Q: What does GGA-PBE give for AgSbS2 (space group R-3m)?
A: The ρ is 5.665 g/cm³, the avg. NN distance rNN is 2.780 Å, the cell parameter a is 3.965 Å, the c lattice constant is 18.97 Å and the mean distance d_avg of the 4 nearest atoms from the Ag site is 2.778 Å.
Experimentally, AgSbS2 (miargyrite, C2/c) has a density of 5.25 g/cm³ (specific gravity of mineral).

Task: estimate the GGA-PBE result for the Ni-Pt compound Ni3Pt (space group P-6m2) (same cell size and shape as Ni3Fe).
Answer: density of states within about 0.2 eV of the Fermi energy 1.861 states/eV per atom, Fermi velocity averaged over the Fermi surface 2.201 10⁵ m/s, DOS spin polarization near EF -78.77 %, largest local magnetic moment (spin contribution) 0.659 μ_B, direction-averaged ωp 6.545 eV and unscreened plasma energy in the basal plane 6.895 eV

Q: What does GGA-PBEsol give for NbWO4 (niobium tungsten oxide) (space group P-6m2) (remark: doubtful: it includes the strain energy of another functional's geometry)?
A: The E_f is -2.16 eV per atom.

Task: estimate the PET-OMat-S (machine-learned potential) result for Co3Sn3Si (cobalt tin silicide) (space group Cm).
Answer: wavenumber of the lowest-lying optical phonon at the Brillouin zone centre (negative if imaginary) 84.90 1/cm